{"formula": "Ca6ZnAl(100) surface", "sg": "I4/mmm", "case": "7.9 Å film", "xc": "DFT-PBEsol", "E_vac − EF [eV]": 3.02}
{"formula": "SrPtZn", "sg": "P-6m2", "case": "(11-20) surface, 4.3 Å film", "xc": "DFT-HSE06", "E_vac − EF [eV]": 2.86}
{"formula": "BaCoSi2", "sg": "Pmmn", "case": "(100) surface, 5.8 Å film", "xc": "DFT-PBEsol", "E_vac − EF [eV]": 3.22}
{"formula": "LaRu2P2(101) surface", "sg": "I4/mmm", "case": "7.5 Å film", "xc": "vdW-DF-cx", "E_vac − EF [eV]": 4.51}
{"formula": "Zr2TaSe5Te", "sg": "Cm", "case": "sheet, 1 layer", "xc": "r2SCAN+D3(BJ)", "remark": "doubtful", "E_vac − EF [eV]": 5.01}
{"formula": "TaNb4CN4(110) surface", "sg": "I4mm", "case": "8.8 Å film", "xc": "DFT-r2SCAN", "E_vac − EF [eV]": 3.10}
{"formula": "TaNb4", "sg": "I4/m", "case": "(001) surface, 6.5 Å film", "xc": "DFT-PBEsol", "E_vac − EF [eV]": 3.72}
{"formula": "V4Ru4Ni5(100) surface", "sg": "I4/m", "case": "13.8 Å film", "xc": "DFT-r2SCAN", "E_vac − EF [eV]": 4.25}
{"formula": "PtCuAl", "sg": "F-43m", "case": "(110) surface, 10.2 Å film", "xc": "vdW-DF3-opt1", "E_vac − EF [eV]": 4.72}
{"formula": "WMoSi2(110) surface", "sg": "P4mm", "case": "6.7 Å film", "xc": "optB86b-vdW", "E_vac − EF [eV]": 4.67}
{"formula": "TaPd(100) surface", "sg": "P4/nmm", "case": "4.9 Å film", "xc": "r2SCAN+SOC", "E_vac − EF [eV]": 4.14}
{"formula": "SrPdAgSi2", "sg": "I-4m2", "case": "(100) surface, 4.3 Å film", "xc": "DFT-HSE06", "E_vac − EF [eV]": 3.25}
{"formula": "YRuSb2", "sg": "P4/nmm", "case": "(100) surface, 13.0 Å film", "xc": "DFT-PBEsol", "E_vac − EF [eV]": 4.08}
{"formula": "La3Rh2AgIn3(10-10) surface", "sg": "P-62m", "case": "6.5 Å film", "xc": "DFT-HSE06", "E_vac − EF [eV]": 2.71}
{"formula": "YScIrZn", "case": "(110) surface slab, about 10 Å thick, with Hf for the outermost Sc", "xc": "DFT-PBEsol", "E_vac − EF [eV]": 3.49}
{"formula": "Sc6RuP2(10-10) surface", "sg": "P-62m", "case": "12.4 Å film", "xc": "r2SCAN+rVV10+SOC", "E_vac − EF [eV]": 3.00}
{"formula": "TiVSi4(001) surface", "sg": "C2/m", "case": "21.2 Å film", "xc": "DFT-PBEsol", "E_vac − EF [eV]": 4.33}
{"formula": "Mo6Ag(010) surface", "sg": "Fmmm", "case": "4.4 Å film", "xc": "DFT-r2SCAN", "E_vac − EF [eV]": 4.39}
{"formula": "K2IrBr6(001) surface", "sg": "C2/m", "case": "5.9 Å film", "xc": "DFT-r2SCAN", "E_vac − EF [eV]": 5.98}
{"formula": "ScZrGe(001) surface", "sg": "P4/nmm", "case": "15.0 Å film", "xc": "GAM", "E_vac − EF [eV]": 3.16}
{"formula": "Mg8Pt2Ni", "sg": "C2/m", "case": "(110) surface, 12.8 Å film", "xc": "WC", "E_vac − EF [eV]": 3.15}
{"formula": "ZrAu2Ga(110) surface", "sg": "Fm-3m", "case": "7.0 Å film", "xc": "DFT-PBEsol", "E_vac − EF [eV]": 4.46}
{"formula": "IrPt4Pd3(100) surface", "sg": "I4/mmm", "case": "5.8 Å film", "xc": "DFT (LDA)", "E_vac − EF [eV]": 5.71}
{"formula": "RbO2F2(100) surface", "sg": "C2/m", "case": "10.0 Å film", "xc": "DFT-PBEsol", "E_vac − EF [eV]": 5.89}
{"formula": "HfTiSe3Te", "sg": "Pm", "case": "freestanding sheet, 2 layers", "xc": "DFT (LDA)", "remark": "doubtful", "E_vac − EF [eV]": 5.30}
{"formula": "Y6Al2C(111) surface", "sg": "Fm-3m", "case": "22.1 Å film", "xc": "DFT-r2SCAN", "E_vac − EF [eV]": 3.62}
{"formula": "V2Ir3Al(110) surface", "sg": "P4/mmm", "case": "7.9 Å film", "xc": "DFT-HSE06", "E_vac − EF [eV]": 4.88}
{"formula": "CrTaC2", "sg": "P4/mmm", "case": "(110) surface, 10.8 Å film", "xc": "v2-sregTM", "remark": "doubtful", "E_vac − EF [eV]": 4.04}
{"formula": "YMn2PN", "sg": "Cmcm", "case": "(100) surface, 3.6 Å film", "xc": "DFT-PBEsol", "E_vac − EF [eV]": 3.84}
{"formula": "LaIrSn3(100) surface", "sg": "I4mm", "case": "9.5 Å film", "xc": "DFT-PBEsol", "E_vac − EF [eV]": 4.15}
{"formula": "CaZn3Ge2", "sg": "C2/m", "case": "(110) surface, 7.8 Å film", "xc": "DFT (LDA)", "E_vac − EF [eV]": 3.51}
{"formula": "ZrCo2P2(100) surface", "sg": "I4/mmm", "case": "3.7 Å film", "xc": "DFT-r2SCAN", "E_vac − EF [eV]": 4.81}